Q: What does r2SCAN give for the strontium scandium iron oxide SrSc<sub>2</sub>FeO<sub>6</sub> in No. 148?
A: The formation energy is -2.83 eV per atom.

Q: What does BLYP+D3 give for stannite CdCu<sub>2</sub>GeSe<sub>4</sub> in No. 121 (remark: doubtful: it includes the strain energy of another functional's geometry)?
A: The formation energy is -0.36 eV per atom.

Q: What does r2SCAN give for the calcium ruthenium oxide Ca<sub>3</sub>RuO<sub>6</sub> in No. 12?
A: The formation energy is -2.41 eV per atom.

Task: estimate the r2SCAN result for the molybdenum niobium vanadium selenide Mo<sub>2</sub>NbVSe<sub>8</sub> in No. 25 (remark: doubtful: it includes the strain energy of another functional's geometry).
Answer: formation energy -0.80 eV per atom

Q: What does PBEsol give for KMg2F5 in Immm?
A: The formation energy is -3.28 eV per atom.

Task: estimate the LDA result for Sc4Y3Te in Cmmm (remark: doubtful: it includes the strain energy of another functional's geometry).
Answer: formation energy 0.13 eV per atom

Task: estimate the r2SCAN result for SnSc2Se2Te2 in Imm2.
Answer: formation energy -1.16 eV per atom

Task: estimate the HSE06 result for As<sub>2</sub>BiK<sub>4</sub>SbSn<sub>4</sub> in No. 107.
Answer: formation energy -0.21 eV per atom

Task: estimate the r2SCAN result for ordered Si<sub>0.5</sub>Sn<sub>0.5</sub> in No. 216.
Answer: formation energy 0.15 eV per atom

Q: What does r2SCAN+D3(BJ) give for the copper zirconium oxide Cu<sub>2</sub>ZrO<sub>3</sub> in No. 11?
A: The formation energy is -1.92 eV per atom.

Task: estimate the PBEsol result for IrRuRh4Ni2Al8 in Imm2.
Answer: formation energy -0.89 eV per atom

Task: estimate the LDA result for Ge<sub>5</sub>SnTe<sub>6</sub> in No. 10 (remark: doubtful: it includes the strain energy of another functional's geometry).
Answer: formation energy -0.11 eV per atom

Task: estimate the LDA result for Pb4SSe3 in P4/mmm (remark: doubtful: it includes the strain energy of another functional's geometry).
Answer: formation energy -0.53 eV per atom

Task: estimate the PBEsol result for PbS<sub>3</sub>TeZn<sub>3</sub> in No. 160.
Answer: formation energy -0.54 eV per atom

Q: What does PBEsol give for β-O<sub>7</sub>Si<sub>2</sub>Y<sub>2</sub>?
A: The formation energy is -3.34 eV per atom.

Q: What does MACE-MPA-0 (machine-learned potential) give for Ni<sub>2</sub>Ag<sub>6</sub>In intermetallic in No. 71?
A: The formation energy is 0.11 eV per atom.

Q: What does PBEsol give for KMgCuS2 in P2/c?
A: The formation energy is -1.01 eV per atom.

Task: estimate the PET-OMat-S (machine-learned potential) result for ordered ZnSe<sub>0.5</sub>Te<sub>0.5</sub> in No. 160 (R3m ordering, 12% unlike pairs).
Answer: formation energy -0.57 eV per atom

Q: What does PBEsol give for Cs3TaO2S2 in Imm2?
A: The formation energy is -1.77 eV per atom.

Task: estimate the PET-OMat-S (machine-learned potential) result for D0a NbPt<sub>3</sub>.
Answer: formation energy -0.67 eV per atom

Q: What does vdW-DF-cx give for the strontium palladium oxide Sr<sub>2</sub>PdO<sub>3</sub> in No. 71 (remark: doubtful: it includes the strain energy of another functional's geometry)?
A: The formation energy is -2.25 eV per atom.

Task: estimate the LDA result for the lithium palladium sulfide Li<sub>2</sub>PdS<sub>2</sub> in No. 36 (remark: doubtful: it includes the strain energy of another functional's geometry).
Answer: formation energy -1.00 eV per atom

Q: What does WC give for the tin antimonide SnSb<sub>3</sub> in No. 139 (remark: doubtful: it includes the strain energy of another functional's geometry)?
A: The formation energy is 0.00 eV per atom.

Q: What does PBEsol give for the sodium iron ruthenium oxide Na<sub>2</sub>FeRuO<sub>6</sub> in No. 148?
A: The formation energy is -1.29 eV per atom.

Experiment gives CaZrO3 (perovskite, Pnma) a formation enthalpy of -3.6625 eV/atom (298.15 K).
Task: estimate the MACE-MPA-0 (machine-learned potential) result for the calcium zirconium oxide CaZrO<sub>3</sub> in No. 167.
Answer: formation energy -3.38 eV per atom

Task: estimate the LDA result for Ge<sub>3</sub>O<sub>8</sub>Pb in No. 12.
Answer: formation energy -1.72 eV per atom

Task: estimate the MACE-MPA-0 (machine-learned potential) result for ordered Ga<sub>0.5</sub>Al<sub>0.5</sub>P in No. 8.
Answer: formation energy -0.52 eV per atom

Q: What does GAM give for AuGaGeSe<sub>4</sub> in No. 82?
A: The formation energy is -0.29 eV per atom.

Q: What does PBEsol give for CaYCu<sub>2</sub>Ga intermetallic in No. 44?
A: The formation energy is -0.34 eV per atom.

Task: estimate the r2SCAN+rVV10 result for Co2HfSi2 in I4/mmm (remark: doubtful: it includes the strain energy of another functional's geometry).
Answer: formation energy -0.73 eV per atom

Task: estimate the LDA result for S<sub>4</sub>Se<sub>4</sub>TaW<sub>3</sub> in No. 44 (remark: doubtful: it includes the strain energy of another functional's geometry).
Answer: formation energy -0.86 eV per atom

Q: What does N12 give for C<sub>6</sub>H<sub>6</sub>I<sub>2</sub>N<sub>2</sub>O in No. 2 (remark: doubtful: it includes the strain energy of another functional's geometry)?
A: The formation energy is -0.22 eV per atom.